DFT results

formula & system & theory & remark & result \\
\hline
antipolar orthorhombic (Pbca) Hf0.5Zr0.5O2 with Gd on 12.5% of the cation sites and compensating vacancies on 3.12% of the O sites & clamped to the polar phase's (001) plane at 0% biaxial strain, in its own lowest orientation, one quasi-random Hf14Zr14Gd4O62 cell & r2SCAN+rVV10 & - & V per cation 34.36 Å^3; mean in-plane stress (tensile positive) 0.6 GPa \\
wurtzite AlN with Mg on 8.33% of the cation sites and Zr on 8.33% of the cation sites & (0001) film at 0% biaxial strain, one quasi-random Al40Mg4Zr4N48 cell, lowest unconstrained path found for polarization reversal in 48 formula units & r2SCAN+rVV10 & - & transition-state volume per cation 22.08 Å^3; ratio of lattice constants c/a at the transition state 1.594; calculated E$_{gap}$ (at the transition state) 2.59 eV \\
Ca-Ti co-doped h-BN-like AlN (16.7% Ca, 16.7% Ti of cation sites), constrained to be planar & clamped to the wurtzite phase's (0001) plane at -1% biaxial strain, one quasi-random Al32Ca8Ti8N48 cell & r2SCAN+rVV10 & - & V per cation 20.58 Å^3; c/a 1.427; mean in-plane stress (tensile positive) -31.6 GPa \\
zincblende Al$_{0.75}$Sc$_{0.25}$N containing substitutional Hf (2.08 at.%, cation basis) and C (2.08 at.%, anion basis) & stress-free, one quasi-random Al35Sc12HfCN47 cell & r2SCAN+rVV10 & - & V per cation 22.88 Å^3 \\
Zn-Si co-doped h-BN-like AlN (16.7% Zn, 16.7% Si of cation sites), constrained to be planar & clamped to the wurtzite phase's (0001) plane at -2% biaxial strain, one quasi-random Al32Zn8Si8N48 cell & r2SCAN+rVV10 & - & V per cation 19.69 Å^3; c/a 1.625; mean in-plane stress (tensile positive) -33.6 GPa \\
Ba-doped polar orthorhombic Hf$_{0.5}$Zr$_{0.5}$O$_2$ (Pca2₁) with Ba on 3.12% of cation sites and charge-compensating vacancies on 1.56% of O sites & (001) film at +2% biaxial strain, one quasi-random Zr16Hf15BaO63 cell, uniform polarization reversal through the tetragonal structure & r2SCAN+rVV10 & the tetragonal structure is no minimum here, so the path may pass by others & transition-state volume per cation 35.01 Å^3; calculated E$_{gap}$ (at the transition state) 4.48 eV \\
P21/c ZrO$_2$ with 6.25% of the cations replaced by Sn & clamped to the polar phase's (111) plane at -2% biaxial strain, in its own lowest orientation, one quasi-random Zr30Sn2O64 cell & r2SCAN+rVV10 & the monoclinic phase is strongly distorted & V per cation 34.79 Å^3; mean in-plane stress (tensile positive) -3.1 GPa \\
Cr-doped polar orthorhombic HfO$_2$ (Pca2₁) with Cr on 12.5% of cation sites and charge-compensating vacancies on 3.12% of O sites & stress-free, one quasi-random Hf28Cr4O62 cell, uniform polarization reversal with the polar and spacer layers swapping roles & r2SCAN+rVV10 & another path to the same state is lower & transition-state volume per cation 34.76 Å^3; calculated E$_{gap}$ (at the transition state) 1.42 eV \\
polar orthorhombic (Pca21) HfO2 with Nd on 6.25% of the cation sites and compensating vacancies on 1.56% of the O sites & clamped to the polar phase's (001) plane at -2% biaxial strain, in its own lowest orientation, one quasi-random Hf30Nd2O63 cell & r2SCAN+rVV10 & - & V per cation 33.59 Å^3; mean in-plane stress (tensile positive) -1.0 GPa \\
polar orthorhombic (Pca21) ZrO2 with Zn on 6.25% of the cation sites and Mo on 6.25% of the cation sites & stress-free, one quasi-random Zr28Zn2Mo2O64 cell & r2SCAN+rVV10 & - & V per cation 33.62 Å^3; mean polar displacement of the anions from their fluorite sites 0.272 Å \\
zincblende Al$_{0.75}$Sc$_{0.25}$N containing substitutional Be (8.33 at.%, cation basis) and O (8.33 at.%, anion basis) & stress-free, one quasi-random Al32Sc12Be4N44O4 cell & r2SCAN+rVV10 & - & V per cation 22.18 Å^3 \\
In-doped polar orthorhombic HfO$_2$ (Pca2₁) with In on 6.25% of cation sites and charge-compensating vacancies on 1.56% of O sites & (111) film at +2% biaxial strain, one quasi-random Hf30In2O63 cell, uniform polarization reversal through the tetragonal structure & r2SCAN+rVV10 & the tetragonal structure is distorted & transition-state volume per cation 33.87 Å^3; calculated E$_{gap}$ (at the transition state) 4.01 eV \\
wurtzite AlN with 8.33% Y on the cation sublattice & (0001) film at 0% biaxial strain, one quasi-random Al44Y4N48 cell, uniform polarization reversal through the layered hexagonal structure & r2SCAN+rVV10 & - & transition-state volume per cation 19.61 Å^3; ratio of lattice constants c/a at the transition state 1.427; calculated E$_{gap}$ (at the transition state) 3.11 eV \\
rock-salt GaN co-doped with 2.08 at.% Li and 4.17 at.% Si (cation basis) & stress-free, one quasi-random Ga45Si2LiN48 cell & r2SCAN+rVV10 & - & V per cation 18.51 Å^3 \\
polar orthorhombic (Pca21) ZrO2 with Ba on 6.25% of the cation sites and compensating vacancies on 3.12% of the O sites & (111) film at -2% biaxial strain, one quasi-random Zr30Ba2O62 cell, lowest unconstrained path found for polarization reversal in 32 formula units & r2SCAN+rVV10 & - & transition-state volume per cation 33.80 Å^3; calculated E$_{gap}$ (at the transition state) 4.00 eV \\
polar orthorhombic (Pca21) ZrO2 with V on 3.12% of the cation sites and N on 1.56% of the anion sites & stress-free, one quasi-random Zr31VO63N cell & r2SCAN+rVV10 & - & V per cation 33.86 Å^3; mean polar displacement of the anions from their fluorite sites 0.276 Å \\
zinc-blende-type GaN alloyed with Be and Ti at cation fractions of 12.5% and 12.5%, respectively & stress-free, one quasi-random Ga36Be6Ti6N48 cell & r2SCAN+rVV10 & - & V per cation 21.91 Å^3 \\
Ge-doped polar orthorhombic Hf$_{0.75}$Zr$_{0.25}$O$_2$ (Pca2₁) with Ge on 6.25% of cation sites & stress-free, one quasi-random Hf23Zr7Ge2O64 cell, uniform polarization reversal with the polar and spacer layers swapping roles & r2SCAN+rVV10 & another path to the same state is lower & transition-state volume per cation 34.95 Å^3; calculated E$_{gap}$ (at the transition state) 4.78 eV \\
nonpolar orthorhombic Pbcn polymorph of HfO$_2$ at an Y cation fraction of 6.25% and a compensating O-vacancy site fraction of 1.56% & clamped to the polar phase's (111) plane at +3% biaxial strain, in its own lowest orientation, one quasi-random Hf30Y2O63 cell & r2SCAN+rVV10 & - & V per cation 36.39 Å^3; mean in-plane stress (tensile positive) 4.5 GPa \\
Hf$_{0.5}$Zr$_{0.5}$O$_2$ (Pca2₁) & clamped to the polar phase's (101) plane at -3% biaxial strain, in its own lowest orientation, one quasi-random Hf16Zr16O64 cell & r2SCAN+rVV10 & - & V per cation 32.38 Å^3; mean in-plane stress (tensile positive) -13.2 GPa \\
P42/nmc tetragonal HfO$_2$ containing 6.25% silicon and 6.25% tin on the metal sites & stress-free, one quasi-random Hf28Si2Sn2O64 cell & r2SCAN+rVV10 & the tetragonal cell is distorted, and is tetragonal only on average & V per cation 33.08 Å^3 \\
wurtzite-structure AlN containing 16.7 at.% gallium and 16.7 at.% lutetium relative to total cations & stress-free, one quasi-random Al32Ga8Lu8N48 cell, lowest unconstrained path found for polarization reversal in 48 formula units & r2SCAN+rVV10 & - & transition-state volume per cation 23.33 Å^3; ratio of lattice constants c/a at the transition state 1.617; calculated E$_{gap}$ (at the transition state) 3.23 eV \\
vacancy-compensated Sr-doped Hf$_{0.5}$Zr$_{0.5}$O$_2$ in the antipolar Pbca structure, 6.25% Sr on cation sites, 3.12% V_O on O sites & clamped to the polar phase's (111) plane at +2% biaxial strain, in its own lowest orientation, one quasi-random Hf15Zr15Sr2O62 cell & r2SCAN+rVV10 & - & V per cation 34.62 Å^3; mean in-plane stress (tensile positive) 6.5 GPa \\
wurtzite-structure GaN containing 16.7 at.% calcium and 16.7 at.% titanium relative to total cations & (0001) film at +2% biaxial strain, one quasi-random Ga32Ca8Ti8N48 cell, uniform polarization reversal through the layered hexagonal structure & r2SCAN+rVV10 & - & transition-state volume per cation 23.31 Å^3; ratio of lattice constants c/a at the transition state 1.412; calculated E$_{gap}$ (at the transition state) 1.25 eV \\
antipolar orthorhombic (Pbca) HfO2 with N on 1.56% of the anion sites and H on 1.56% of the anion sites & stress-free, Hf32O62NH cell & r2SCAN+rVV10 & - & V per cation 32.91 Å^3 \\
vacancy-compensated Sr-doped Hf$_{0.25}$Zr$_{0.75}$O$_2$ in the antipolar Pbca structure, 3.12% Sr on cation sites, 1.56% V_O on O sites & stress-free, one quasi-random Zr24Hf7SrO63 cell & r2SCAN+rVV10 & - & V per cation 33.76 Å^3 \\
magnesium-substituted zincblende AlN with a cation-site dopant fraction of 6.25% balanced by vacancies at 2.08% of the nitrogen positions & stress-free, one quasi-random Al45Mg3N47 cell & r2SCAN+rVV10 & - & V per cation 21.19 Å^3 \\
wurtzite ZnO with 33.3% Mn on the cation sublattice & stress-free, one quasi-random Zn32Mn16O48 cell & r2SCAN+rVV10 & an electronic state is unsure & V per cation 24.37 Å^3; c/a 1.605; u$_{avg}$ (wurtzite internal parameter) 0.3806; net spin magnetization per simulation cell (FM initial moments) 80 μ_B \\
wurtzite-structure AlN containing 8.33 at.% lithium and 16.7 at.% silicon relative to total cations & stress-free, one quasi-random Al36Si8Li4N48 cell, lowest unconstrained path found for polarization reversal in 48 formula units & r2SCAN+rVV10 & - & transition-state volume per cation 20.73 Å^3; ratio of lattice constants c/a at the transition state 1.618; calculated E$_{gap}$ (at the transition state) 2.87 eV \\
wurtzite GaN with 8.33% In on the cation sublattice & (0001) film at +2% biaxial strain, one quasi-random Ga44In4N48 cell, lowest unconstrained path found for polarization reversal in 48 formula units & r2SCAN+rVV10 & - & transition-state volume per cation 24.25 Å^3; ratio of lattice constants c/a at the transition state 1.600; calculated E$_{gap}$ (at the transition state) 1.74 eV \\
Ce-doped polar orthorhombic Hf$_{0.5}$Zr$_{0.5}$O$_2$ (Pca2₁) with Ce on 12.5% of cation sites & (001) film at 0% biaxial strain, one quasi-random Hf14Zr14Ce4O64 cell, uniform polarization reversal with the polar and spacer layers swapping roles & r2SCAN+rVV10 & - & transition-state volume per cation 34.47 Å^3; calculated E$_{gap}$ (at the transition state) 2.53 eV \\
h-BN-like Zn$_{0.67}$Mg$_{0.33}$O with 4.17% Al and 2.08% compensating vacancies on the cation sublattice, constrained to be planar & stress-free, one quasi-random Zn29Mg16Al2O48 cell & r2SCAN+rVV10 & - & V per cation 21.97 Å^3; c/a 1.258 \\